Calculated properties

At the DFT (r2SCAN) level, Sc2Ti2O7 (space group C2/m, monoclinic) shows a gap slope with pressure of 7.9 meV/GPa, a calculated gap slope with log volume of -1.13 eV and a hydrostatic bulk modulus of 143 GPa.
At the r2SCAN+rVV10 level, BaHfSe2S (space group P4/mmm, tetragonal) shows a gap slope with pressure of -25.5 meV/GPa, a calculated gap slope with log volume of 1.88 eV, a calculated least direct gap slope with log volume of 2.58 eV and a hydrostatic bulk modulus of 73.9 GPa.
According to DFT (r2SCAN), hexagonal hafnium diboride has a states at the Fermi level of 0.088 per eV per atom.
According to DFT (r2SCAN), Hf2Mn3Si4 (space group P2_1/c, monoclinic) has a states at Fermi level with spin-orbit coupling of 0.47 per eV per atom and a cohesive energy with spin-orbit coupling of 5.06 eV/atom.
According to DFT (r2SCAN), Hf2TaPt9 (space group P4/mmm, tetragonal) has an interband ε2 (3 eV) of 27 and an interband ε2 (5 eV) of 9.7.
At the DFT (r2SCAN) level, ZrZnAl (space group Imma, orthorhombic) shows a mean spins with what they induce (Zr) of 0.55 μB.
According to DFT (r2SCAN), CaAu4Al8Si (space group P4mm) has a permittivity at 633 nm (ε1) of -0.16 and a permittivity at 633 nm (ε2) of 5.9.
According to DFT (r2SCAN), ZnGa2TeO6 (space group C2/c, monoclinic) has an elastic constant (C46) of 5.5 GPa.
At the r2SCAN+rVV10 level, Cs2PBr5 (space group I4mm, tetragonal) shows a shear modulus of 7.2 GPa, a Young's modulus of 18.2 GPa, a Poisson ratio of 0.26, a density of 3.88 g/cm³, a hydrostatic bulk modulus of 12.8 GPa and a universal anisotropy index of 0.62.
At the DFT (r2SCAN) level, LaCuZnAl2 (space group Imm2, orthorhombic) shows a plasma frequency of 4.87 eV, a rms Fermi velocity of 6.36 ×10⁵ m/s, a resistivity times mean free path of 13.7 ×10⁻¹⁶ Ω m², a lowest plasma frequency of 4.70 eV, a highest plasma frequency of 4.96 eV and a resistivity times mean free path along best axis of 12.7 ×10⁻¹⁶ Ω m².
According to DFT (r2SCAN), Co5Zn3 (space group Cmmm, orthorhombic) has a formation energy of 0.05 eV/atom.
According to r2SCAN+rVV10, Ba3SrCa2Te6 (space group C2/m, monoclinic) has a hole mass (at 23° from [10−1]) of 0.54 m_e, a hole mass (along b) of 0.69 m_e and a hole mass (at 18° from [101]) of 0.70 m_e.
At the r2SCAN+U level, Li4CuTeO6 (space group C2, monoclinic) shows a sizes of spin moments (with spin-orbit coupling, Cu) of 0.70 μB.
According to r2SCAN+U, Mg14CoAlO16 (space group P4/mmm, tetragonal) has a largest spin moment within a sphere of 1.80 μB.
According to r2SCAN+rVV10, Ba4SeS3 (space group P2/m, monoclinic) has an elastic constant (C46) of -0.8 GPa.
At the r2SCAN+rVV10 shifted to the HSE06 gap level, Cs3H2I (space group P-3m1, trigonal) shows a refractive index at 589 nm (across c) of 1.75 and a refractive index at 589 nm (along c) of 1.78.